DFT results

formula, symmetry, functional, result, observed
AlGeP, P3m1, r²SCAN, density 3.38 g/cm³; energy above competing phases 63 meV/atom; cohesive energy 4.05 eV/atom, -
rock-salt SnTe, "Fm-3m, no. 225", r²SCAN+rVV10, density 6.46 g/cm³; energy above competing phases -39 meV/atom; cohesive energy 3.27 eV/atom, "density = 6.15 g/cm³ (solid at the melting point), cohesive energy = 568 kJ/mol (heats of formation)"
triclinic iron oxide Fe11O12, "P-1, no. 2", r²SCAN+U+rVV10, density 5.69 g/cm³; energy above competing phases 34 meV/atom, -
orthorhombic barium gadolinium nickel oxide BaGd2NiO5, "Immm, no. 71", r²SCAN+U, density 7.73 g/cm³; energy above competing phases -1 meV/atom, -
Y2PtSi2, C2/m, r²SCAN, density 7.13 g/cm³; energy above competing phases 15 meV/atom; cohesive energy 5.77 eV/atom; states at Fermi level 0.49 per eV per atom, -
B2 BeCo, -, r²SCAN, density 6.62 g/cm³; energy above competing phases 4 meV/atom; cohesive energy 4.44 eV/atom; states at Fermi level 0.85 per eV per atom, density = 6.307 g/cm³ (X-ray density)
hexagonal YGa2 intermetallic, "P6/mmm, no. 191", r²SCAN, density 6.07 g/cm³; energy above competing phases -63 meV/atom; cohesive energy 4.04 eV/atom; states at Fermi level 0.36 per eV per atom, -
monoclinic BeBaSiO4, "Cm, no. 8", r²SCAN, density 4.14 g/cm³; energy above competing phases 8 meV/atom; cohesive energy 6.31 eV/atom, -
cubic CaPo, "Fm-3m, no. 225", r²SCAN+rVV10, density 6.02 g/cm³; energy above competing phases -429 meV/atom; cohesive energy 3.96 eV/atom, density = 6.04 g/cm³ (halite type)
rhombohedral silver molybdenum selenide AgMo6Se8, "R-3, no. 148", r²SCAN, density 6.94 g/cm³; energy above competing phases 41 meV/atom; cohesive energy 4.35 eV/atom; states at Fermi level 0.68 per eV per atom, -
NdTe2, P4/nmm, r²SCAN+rVV10, density 7.22 g/cm³; energy above competing phases 12 meV/atom; states at Fermi level 0.18 per eV per atom, -
hexagonal Sc2AsSe, "P6_3/mmc, no. 194", r²SCAN+rVV10, density 4.96 g/cm³; energy above competing phases -11 meV/atom; cohesive energy 5.34 eV/atom; states at Fermi level 0.52 per eV per atom, -